Computed values

| crystal | space group | system | theory | remark | result |
|---|---|---|---|---|---|
| rhombohedral TiFeCl6 | R3, No. 146 | - | HSEsol | - | largest spin moment on one atom 3.624 μB |
| monoclinic Lu2TaNbO8 | P2, No. 3 | - | MACE-MPA-0 (machine-learned potential) | - | shear modulus (Hill average) 52.45 GPa; Young's modulus (Hill average) 137.4 GPa; highest zone-centre vibration of the computed cell 779.3 cm⁻¹; energy of mixing from LuTaO4 and LuNbO4 in the P2/c structure 3.030 meV/atom; Poisson's ratio (Hill average) 0.310; longitudinal speed of sound in a polycrystal 4.817 km/s |
| rhombohedral Li5Cl3Br2(11-20) slab | R-3m, No. 166 | d_slab = 5.4 Å | PBE | - | electron affinity 1.92 eV |
| orthorhombic ZrTiS4 | Cmmm, No. 65 | - | PBEsol | - | lattice constant a 8.405 Å; lattice constant b 8.466 Å; lattice constant c 3.509 Å; density 3.556 g/cm³; mean distance to the nearest neighbour 2.426 Å; mean distance from S to its 3 nearest neighbours 2.466 Å |
| orthorhombic Ni2GeSi(010) slab | Pmc21, No. 26 | d_slab = 11.5 Å | PBE | - | mean distance to the nearest neighbour 2.305 Å; distance between the film's outermost nuclei 9.993 Å; shortest distance between two atoms 2.229 Å |
| rhombohedral cesium germanium iodide | - | - | WC | - | hole mass (harmonic mean over directions) 0.076 m_e |
| CuAu-type NaBi | - | - | PBEsol | - | density of states within about 0.2 eV of the Fermi level 0.378 states/eV per atom; mean Fermi velocity 10.21 10⁵ m/s |
| orthorhombic BaSr(010) slab | Cmmm, No. 65 | d_slab = 6.7 Å | PBEsol | - | work function 2.51 eV |
| tetragonal Fe4Co3Pt | P4/mmm, No. 123 | - | r2SCAN | - | volume 12.2 Å³/atom |
| Ni3Fe | - | (111)-oriented film, ca. 8 Å thick, outermost nickel exchanged for platinum | AM05 | - | work function 5.35 eV |
| tetragonal CaZn2Ge2(100) slab | P4/nmm, No. 129 | d_slab = 8.5 Å | PBE+D3(BJ) | doubtful: it includes the strain energy of another functional's geometry | surface energy 1.07 J/m2 |
| Sb4S3Te3 | - | Br substituting for Te (site 1 of 3) in a sheet, 1 in 6 | RPBE | doubtful: it includes the strain energy of another functional's geometry | substitution energy -0.12 eV |
| AgTlSe | Pnma | Cl substituting for Se, 1 in 8 | LDA | doubtful: it includes the strain energy of another functional's geometry | substitution energy -0.39 eV |
| monoclinic IrRh2Al3(001) slab | C2/m, No. 12 | d_slab = 6.3 Å | PET-OMat-S (machine-learned potential) | - | surface energy 1.78 J/m2 |
| scheelite zirconium germanate(001) slab | - | d_slab = 10.5 Å | PBE | - | electron affinity 3.56 eV |
| monoclinic Pd2Ni3(100) slab | C2/m, No. 12 | d_slab = 11.0 Å | PBEsol | - | density of states within about 0.2 eV of the Fermi level 1.622 states/eV per atom; spin polarisation near the Fermi level -77.45 %; largest spin moment on one atom 0.817 μB |
| InGaAl2Sb4 | Pm | - | PBE | - | calculated gap between filled and empty levels 0.078 eV |
| sillimanite (Al2SiO5) | - | N substitutional on O (next to 1 Si), site fraction 1/20 | r2SCAN | - | lattice constant a 7.697 Å; lattice constant b 5.777 Å; lattice constant c 7.541 Å; mean distance from the doped site to its nearest neighbour 1.708 Å; change in volume per atom 1.085 % |
| Ta2N | P-3m1 | (10-10) surface, 8.1 Å film | r2SCAN | - | work function 4.09 eV |
| CoCuAl | F-43m | - | PBEsol | doubtful | density of states within about 0.4 eV of the Fermi level 1.041 states/eV per atom; spin polarisation near the Fermi level -47.04 %; largest spin moment on one atom 0.759 μB |
| cubic double perovskite strontium zinc tungstate | - | - | PBEsol | - | energy of formation -2.54 eV/atom |
| molybdenum | - | (001)-oriented film, ca. 8 Å thick, outermost molybdenum exchanged for silver | PBE | - | work function 4.39 eV |
| orthorhombic Ni6CuInAu4 | Pmm2, No. 25 | - | r2SCAN | - | density of states within about 0.4 eV of the Fermi level 0.809 states/eV per atom |
| cubic Hf3ZrN4 | Pm-3m, No. 221 | - | PBEsol | - | longitudinal speed of sound in a polycrystal 6.407 km/s; transverse speed of sound in a polycrystal 3.692 km/s; elastic Debye temperature 540.8 K |